{"compound": "monoclinic ordered Ga0.5Al0.5SiCN(001) surface", "space_group": "Pm, monoclinic", "method": "DFT-r2SCAN", "surface energy per unit area [J/m²]": 2.05}
{"compound": "cubic GeMn", "space_group": "P213, cubic", "method": "DFT-r2SCAN", "mass per unit volume [g cm⁻³]": 7.40, "cohesion energy [eV atom⁻¹]": 3.62, "Fermi-level density of states [per eV per atom]": 0.409}
{"compound": "monoclinic HfO9PtSr3Ti", "space_group": "P21/c, monoclinic", "method": "DFT-HSE06", "theoretical smallest direct band-gap energy Eg,dir [eV]": 3.67}
{"compound": "alpha-O6SrTa2(201) surface", "method": "DFT-r2SCAN", "surface energy per unit area [J/m²]": 0.97}
{"compound": "AcTaO4", "space_group": "Cmc21", "method": "DFT-HSE06", "net magnetization [μB per atom]": 0.00}
{"compound": "tetragonal GeSbTa", "space_group": "P4/nmm, tetragonal", "method": "DFT-r2SCAN", "mass per unit volume [g cm⁻³]": 10.90, "formation energy with respect to competing phases [meV/atom]": 16, "cohesion energy [eV atom⁻¹]": 5.00, "Fermi-level density of states [per eV per atom]": 0.29}
{"compound": "P2O3", "space_group": "P21/c", "method": "DFT-r2SCAN", "G [GPa]": 9, "modulus of elasticity in tension [GPa]": 23}
{"compound": "rhombohedral InLiO2", "space_group": "R-3m, rhombohedral", "method": "r2SCAN+rVV10", "theoretical smallest direct band-gap energy Eg,dir [eV]": 3.21}
{"compound": "Sc8As4S3", "space_group": "C2/m", "method": "DFT-r2SCAN", "V/N [Å³/atom]": 20.1}
{"compound": "orthorhombic C2F5N2Sb(041) surface", "space_group": "Cmcm, orthorhombic", "method": "r2SCAN+rVV10", "surface energy per unit area [J/m²]": 0.17}
{"compound": "orthorhombic BaGe2O5", "space_group": "Cmce, orthorhombic", "method": "DFT-HSE06", "net magnetization [μB per atom]": 0.00}
{"compound": "monoclinic CaN4Y4", "space_group": "P2/m, monoclinic", "system": "dilute O solute", "method": "DFT-r2SCAN", "enthalpy of solution of O substituting for N [eV]": -7.91, "ΔH_sol(O on N site) at saturation [eV]": -0.97, "relaxation volume of O on the N site [Å³]": -3.0}
{"compound": "Hf2Pb2B", "space_group": "R-3m", "system": "no spin", "method": "DFT-r2SCAN", "ΔHf [eV atom⁻¹]": -0.37}
{"compound": "orthorhombic B4CN3Rb", "space_group": "Cmcm, orthorhombic", "method": "DFT-r2SCAN", "bulk modulus B0 [GPa]": 91}
{"compound": "orthorhombic Co2Pd2Pt", "space_group": "Cmcm, orthorhombic", "method": "DFT-r2SCAN", "mass per unit volume [g cm⁻³]": 12.82, "cohesion energy [eV atom⁻¹]": 4.72, "Fermi-level density of states [per eV per atom]": 0.73}
{"compound": "tetragonal FrO2Sc", "space_group": "P4/nmm, tetragonal", "method": "r2SCAN+rVV10", "V/N [Å³/atom]": 20.0}
{"compound": "orthorhombic Cu2O3(111) surface", "space_group": "Fdd2, orthorhombic", "method": "r2SCAN+U+rVV10", "surface energy per unit area [J/m²]": 1.14}
{"compound": "cubic Cl4KTl3(111) surface", "space_group": "Im-3m, cubic", "method": "r2SCAN+rVV10", "surface energy per unit area [J/m²]": 0.32}
{"compound": "orthorhombic AsBiO3", "space_group": "P212121, orthorhombic", "method": "DFT-r2SCAN", "mass per unit volume [g cm⁻³]": 7.20, "formation energy with respect to competing phases [meV/atom]": 51, "cohesion energy [eV atom⁻¹]": 4.03}
{"compound": "monoclinic In2Mg9N8", "space_group": "C2, monoclinic", "system": "silver interstitial defect (Ag_i)", "method": "DFT-r2SCAN", "partial atomic volume of a single added Ag atom [Å³]": 10.8, "ΔM_tot of the cell on adding one Ag atom [Bohr magnetons]": 0.00}
{"compound": "hexagonal LiNiSn(0001) surface", "space_group": "P63/mmc, hexagonal", "system": "spin-restricted", "method": "DFT-r2SCAN", "surface energy per unit area [J/m²]": 0.75}
{"compound": "rhombohedral Mo6O16Tl2Zn3(0001) surface", "space_group": "R-3m, rhombohedral", "method": "DFT-r2SCAN", "surface energy per unit area [J/m²]": 0.04}
{"compound": "In7AlAs8", "space_group": "P3m1", "system": "(10-10) surface", "method": "r2SCAN+rVV10", "surface energy per unit area [J/m²]": 0.63}
{"compound": "triclinic N24Si7Sn5Zn12", "space_group": "P1, triclinic", "method": "DFT-r2SCAN", "net magnetization [μB per atom]": 0.00}
{"compound": "orthorhombic AlCo4Fe6Mn", "space_group": "Pmm2, orthorhombic", "method": "DFT-r2SCAN", "mass per unit volume [g cm⁻³]": 7.65, "formation energy with respect to competing phases [meV/atom]": 26, "cohesion energy [eV atom⁻¹]": 4.68, "Fermi-level density of states [per eV per atom]": 0.30}
{"compound": "orthorhombic BPt2(010) surface", "space_group": "Cmcm, orthorhombic", "method": "r2SCAN+rVV10", "surface energy per unit area [J/m²]": 1.76}
{"compound": "orthorhombic Au3YZn2", "space_group": "Pmmn, orthorhombic", "method": "DFT-r2SCAN", "bulk modulus B0 [GPa]": 113}
{"compound": "orthorhombic ordered FeGa0.25Al0.75", "space_group": "Cmmm, orthorhombic", "method": "DFT-r2SCAN", "largest atom-resolved magnetic moment [Bohr magnetons]": 2.51, "saturation magnetization [T]": 0.00, "absolute DOS spin polarization at EF [%]": 0.00}
{"compound": "monoclinic O4SbSc", "space_group": "P2/c, monoclinic", "method": "r2SCAN+rVV10", "conduction-band density of states effective mass [mₑ]": 0.59, "hole density-of-states effective mass [mₑ]": 6.19, "minimum CB to CB+1 separation ΔE_min around the CBM [eV]": 1.14, "effective electron mass mn* in the direction of lowest mass [mₑ]": 0.46, "m*e along the heaviest axis [mₑ]": 1.08, "absolute CBM offset between spin channels [eV]": 0.00}
{"compound": "CuI", "space_group": "P-3m1", "expt.": "CuI (F-43m): band gap 2.95 eV (298 K)", "method": "DFT-HSE06", "theoretical smallest direct band-gap energy Eg,dir [eV]": 2.97}
{"compound": "rhombohedral N2NiZr", "space_group": "R-3m, rhombohedral", "method": "DFT-r2SCAN", "V/N [Å³/atom]": 10.6}
{"compound": "hexagonal AuHf3N2(10-12) surface", "space_group": "P63/mmc, hexagonal", "method": "DFT-r2SCAN", "surface energy per unit area [J/m²]": 1.90}